DFT results

[r²SCAN molecular dynamics] chlorinated monoclinic HfO2(-111), with 2.3 terminal Cl and 6.9 bridging Cl per nm², one impact of a neutral 25 eV Ar atom, incident along the normal, on a line that passes 0.48 Å from Cl 1.1 Å above the top and 1.72 Å from Hf 0.6 Å below the top, slab at 0 K, depths below the host's highest atom, negative above it (remark: one trajectory, not a mean): projectile depth d(t = 50 fs) = -1.95 angstrom, projectile depth d(t = 92.8 fs) = -1.74 angstrom, projectile depth d(t = 175.4 fs) = -1.87 angstrom, projectile depth d(t = 250.4 fs) = -2.66 angstrom, projectile depth d(t = 303.7 fs) = -3.83 angstrom, projectile depth d(t = 348.7 fs) = -5.09 angstrom
[transition-state theory on r²SCAN+rVV10] amorphous Al2O3 with 7.2 OH per nm², tetrakis(dimethylamido)molybdenum adsorbed on a full inhibitor layer of (dimethylamino)trimethylsilane (bound by SiMe3(NMe2) + H* → SiC3H9* + C2H7N; 2.7 per nm²), less one molecule per cell,, 1.11 nm² cell, gas at 10 Pa (remark: not checked against measurements; one patch of a glass that a learned potential made; the slab has a lower form; with estimated vibrations): log10 of the equilibrium fractional coverage of the molecular (non-dissociated) precursor state at 250 °C, ignoring its reactions = -7.1
[DFT (r2SCAN)] F_O in amorphous In-Ga-Zn-O (In:Ga:Zn = 2:1:3), charge +1, as a fluoride ion, with F bonded to In at 2.08 Å, In at 2.22 Å (remark: a learned potential made the glass): highest harmonic vibrational frequency of the defect atoms (host fixed) = 447 cm-1, Bader charge q_Bader of that F = -0.79 e
[scalar-relativistic LDA] pair of neutral Te and Cs atoms in vacuum, lowest electronic state found, head-on collision, by centre-of-mass energy (remark: not checked against measurements): closest-approach distance at 1000 eV = 0.748 angstrom, closest-approach distance at 3000 eV = 0.536 angstrom
[binary-encounter-Bethe (BEB) theory on Hartree-Fock orbitals with an ωB97M-V threshold] gaseous MoMe(CO), name: carbonyl(methyl)molybdenum (remark: not checked against measurements; Hartree-Fock's electronic state may differ from DFT's): electron-impact ionization rate constant (Maxwellian EEDF, Te = 2 eV) = 6.9e-16 m³/s, electron-impact ionization rate constant (Maxwellian EEDF, Te = 3 eV) = 4.1e-15 m³/s, electron-impact ionization rate constant (Maxwellian EEDF, Te = 5 eV) = 2.1e-14 m³/s, electron-impact ionization rate constant (Maxwellian EEDF, Te = 10 eV) = 9.1e-14 m³/s
[LAK on r²SCAN geometries] amorphous multicomponent oxide with In, Ga and Zn cations in a mole ratio of 4:1:1, In atom (bonded to 5 O; 3.50 Å from the defect) at an O vacancy holding one H (charge -1; as H on metal; the missing O was bonded to 2 In, 1 Ga and 1 Zn; nearest metals Zn at 1.8 Å, In at 1.8 Å, Zn at 2.5 Å, In at 2.7 Å and In at 3.5 Å) (remark: such values missed their lab check, which had only other elements; a learned potential made the glass; it may ionize in a larger cell; metals trap two of the electrons, and in HSE06 such forms are almost never as stable as charge +1): ¹¹⁵In NQCC (C_Q) = -238 MHz
[DFT (r2SCAN)] a-InGaO (In:Ga = 1:1), Ga atom (bonded to 4 O; 3.92 Å from the defect) at interstitial H (charge +1; as a hydroxyl; nearest metals In at 2.7 Å, Ga at 2.7 Å, In at 2.7 Å, Ga at 2.8 Å and In at 2.9 Å) (remark: such values missed their lab check; a learned potential made the glass; includes a lasting rearrangement of the glass): C_Q (e²qQ/h) of ⁷¹Ga = 8.5 MHz, EFG asymmetry parameter η = 0.69
[r²SCAN+rVV10] bare β-Mo2N(001), etch step HCl(g) → Cl (on 1 Mo) + H (on 1 N) (HCl splitting its H-Cl bond, starting over Mo and N), 1.44 nm² cell (remark: not checked against measurements; no saddle was found; r2SCAN+rVV10's magnetism here may be an artefact; the surface is metastable, as it has a lower form): activation barrier from the start of the path = 0.00 eV